Simulation summary

1. α-Ga2O3 in R-3c, Ni on Ga's site, charge -1, 2 unpaired electrons, no free-carrier scattering, 1e20 defects/cm³: r2SCAN + T-matrix and Boltzmann transport (remark: this method missed its lab check on dopants that give free carriers; the defect's scattering is probably a little low; leaves out scattering by the defect's spin or reorientation) mean phonon-defect scattering rate from the force-constant change alone (1.5 THz) 0.074 ns⁻¹, mean phonon-defect scattering rate from the force-constant change alone (2 THz) 0.29 ns⁻¹, mean phonon-defect scattering rate from the force-constant change alone (3 THz) 2.4 ns⁻¹, mean phonon-defect scattering rate from the force-constant change alone (4 THz) 14 ns⁻¹, mean phonon-defect scattering rate from the force-constant change alone (6 THz) 12 ns⁻¹, mean phonon-defect scattering rate from the force-constant change alone (8 THz) 24 ns⁻¹
2. ZnInGaO4 in R3m, V on In's site, ordered model, charge +1, 1 unpaired electron, no free-carrier scattering, 1e20 defects/cm³: PBEsol (partly with r2SCAN force constants) + T-matrix and Boltzmann transport (remark: the same calculation in r2SCAN missed its lab check on dopants that give free carriers; the defect's scattering is probably a little low; leaves out scattering by the defect's spin or reorientation; the change in the bonds probably reaches beyond the atoms calculated; the real, disordered material conducts heat much less well; sensitive to a small gap between the defect's levels) mean phonon-defect scattering rate from the force-constant change alone (0.5 THz) 0.021 ns⁻¹, mean phonon-defect scattering rate from the force-constant change alone (1 THz) 0.35 ns⁻¹, mean phonon-defect scattering rate from the force-constant change alone (1.5 THz) 2.3 ns⁻¹, mean phonon-defect scattering rate from the force-constant change alone (2 THz) 39 ns⁻¹, mean phonon-defect scattering rate from the force-constant change alone (3 THz) 34 ns⁻¹, mean phonon-defect scattering rate from the force-constant change alone (4 THz) 57 ns⁻¹
3. wurtzite AlN in P63mc, Ce on Al's site, neutral, 1 unpaired electron, 1e20 defects/cm³: HSE06 (partly with r2SCAN force constants) + T-matrix and Boltzmann transport (remark: the same calculation in r2SCAN missed its lab check; leaves out scattering by the defect's spin or reorientation) mean phonon-defect scattering rate from the force-constant change alone (2 THz) 1.6 ns⁻¹, mean phonon-defect scattering rate from the force-constant change alone (3 THz) 11 ns⁻¹, mean phonon-defect scattering rate from the force-constant change alone (4 THz) 74 ns⁻¹, mean phonon-defect scattering rate from the force-constant change alone (6 THz) 200 ns⁻¹, mean phonon-defect scattering rate from the force-constant change alone (8 THz) 110 ns⁻¹, mean phonon-defect scattering rate from the force-constant change alone (12 THz) 43 ns⁻¹
4. wurtzite ZnO, rhodium replacing zinc, neutral defect with 3 unpaired electrons, concentration 1 × 10²⁰ cm⁻³: r2SCAN + T-matrix and Boltzmann transport (remark: this method missed its lab check; leaves out scattering by the defect's spin or reorientation; the longest shear waves are probably too slow) mean phonon-defect scattering rate from the force-constant change alone (0.5 THz) 0.053 ns⁻¹, mean phonon-defect scattering rate from the force-constant change alone (1 THz) 0.74 ns⁻¹